Formula & Symmetry & System & Method & Remark & Result \\
\hline
MgSb$_3$ & Im-3, cubic & spin-unpolarized & r²SCAN+rVV10 & - & formation energy -0.07 eV atom⁻¹ \\
Zn$_2$AuInO$_4$ & R3m, rhombohedral & - & r2SCAN & the crystal is unstable & reaction energy for release of solid zinc 2.83 eV per Zn atom \\
chromium monofluoride & Pnma, orthorhombic & - & r²SCAN+U & - & volume 14.2 Å³/atom \\
CuPdO$_2$ & P2/m, monoclinic & - & r²SCAN+U & - & shear modulus 37 GPa; Young's modulus 103 GPa \\